Computed values

Crystal; Symmetry; Method; E_f [eV atom⁻¹]
Ga2V3O8 (gallium vanadium oxide); C2/c, No. 15; r2SCAN+U; -2.4
CoPtO2 delafossite; -; r2SCAN+U; -1.0
Cu3(SeO3)2Cl2; C2/m, No. 12; r2SCAN+rVV10; -0.8
TaSbO5; C2/c, No. 15; r²SCAN; -2.3